Task: estimate the r²SCAN result for CoNi2Pd (No. 160).
Answer: heat of formation 0.1 eV atom⁻¹

Q: What does r²SCAN give for ScCuAuIn (F-43m)?
A: The heat of formation is -0.5 eV atom⁻¹.

Q: What does r2SCAN+rVV10 give for CsGdPo3Zn (No. 63)?
A: The heat of formation is -1.0 eV atom⁻¹.

Task: estimate the r²SCAN result for Mn2PtRh (No. 123).
Answer: heat of formation -0.6 eV atom⁻¹

Task: estimate the r2SCAN+rVV10 result for C6H4N2S3 (No. 9).
Answer: heat of formation 0.1 eV atom⁻¹

Q: What does r2SCAN+rVV10 give for C9H13N5O3 (No. 2)?
A: The heat of formation is -0.3 eV atom⁻¹.

Q: What does r2SCAN+rVV10 give for Ag3BrCl4 (No. 9)?
A: The heat of formation is -0.5 eV atom⁻¹.

Task: estimate the r²SCAN result for Ba2PtAgZn (P21/m).
Answer: heat of formation -0.5 eV atom⁻¹

Q: What does r²SCAN give for Pt5RuZr2 (No. 55)?
A: The heat of formation is -1.0 eV atom⁻¹.

Q: What does r²SCAN give for Ti4Ta2Nb2Mo (P-1)?
A: The heat of formation is 0.0 eV atom⁻¹.

Q: What does r²SCAN give for Pt4Zn3In (I4/mmm)?
A: The heat of formation is -0.6 eV atom⁻¹.

Q: What does r²SCAN give for FLaS2Sr (No. 129)?
A: The heat of formation is -2.9 eV atom⁻¹.

Task: estimate the r²SCAN result for Mo2Pd3Pt2 (No. 12).
Answer: heat of formation -0.2 eV atom⁻¹

Q: What does r²SCAN give for Ru2W (No. 12)?
A: The heat of formation is 0.0 eV atom⁻¹.

Q: What does r²SCAN give for MnPd2Zn (Pmmm)?
A: The heat of formation is -0.6 eV atom⁻¹.

Task: estimate the r²SCAN result for copper thiochromite (No. 62).
Answer: heat of formation -0.8 eV atom⁻¹

Task: estimate the r²SCAN result for GaIr2Sc4 (No. 166).
Answer: heat of formation -0.9 eV atom⁻¹

Task: estimate the r²SCAN result for Ca2GaIrO6 (No. 12).
Answer: heat of formation -2.1 eV atom⁻¹

Q: What does r²SCAN give for EuPtGa (Pnma)?
A: The heat of formation is -1.0 eV atom⁻¹.

Q: What does r²SCAN give for GaNi2V (No. 139)?
A: The heat of formation is -0.3 eV atom⁻¹.

Task: estimate the r²SCAN result for Pd5Pt4Rh (No. 12).
Answer: heat of formation 0.0 eV atom⁻¹

Q: What does r2SCAN+rVV10 give for AlBi3Te6 (No. 36)?
A: The heat of formation is -0.2 eV atom⁻¹.

Q: What does r²SCAN give for Sc2AuGa (Fm-3m)?
A: The heat of formation is -0.7 eV atom⁻¹.

Task: estimate the r²SCAN result for LiCe2HO3 (Immm).
Answer: heat of formation -2.7 eV atom⁻¹

Task: estimate the r²SCAN result for FrRbAt2O6 (Pm).
Answer: heat of formation -0.9 eV atom⁻¹

Q: What does r²SCAN give for LaRuRhGa2 (I-4m2)?
A: The heat of formation is -0.7 eV atom⁻¹.

Task: estimate the r²SCAN result for In2Ir3V (No. 123).
Answer: heat of formation -0.3 eV atom⁻¹

Task: estimate the r²SCAN result for As3Pt4SnSr2 (No. 115).
Answer: heat of formation -0.8 eV atom⁻¹

Task: estimate the r2SCAN+rVV10 result for FrLi3Po2 (No. 12).
Answer: heat of formation -1.0 eV atom⁻¹

Task: estimate the r2SCAN+U result for F8Sr2U (No. 12).
Answer: heat of formation -4.2 eV atom⁻¹

Q: What does r²SCAN give for Ca3Ga9Pd2 (No. 71)?
A: The heat of formation is -0.6 eV atom⁻¹.

Q: What does r²SCAN give for Ge2RhSiSr (No. 107)?
A: The heat of formation is -0.6 eV atom⁻¹.